Computed values

formula & system & functional & remark & charge state stable throughout the band gap of amorphous InGaZn4O7 [e] \\
\hline
interstitial-type C defect near the boundary of non-crystalline HfO2 on non-crystalline InGaZn4O7 & 1.7 Å inward from interface 2 in amorphous InGaZn4O7, bonded to 3 O at q = +4 and to 2 O + 1 Zn at q = +2 & HISS & one site in one model; shallow levels aren't counted & 4 \\
In-on-Al substitutional defect near the amorphous Al2O3/amorphous InGaZn4O7 heterointerface & at a depth of 0.9 Å in amorphous Al2O3 from interface 2, 5-fold coordinated by O & TASK & one site in one model; shallow levels aren't counted & 0.00 \\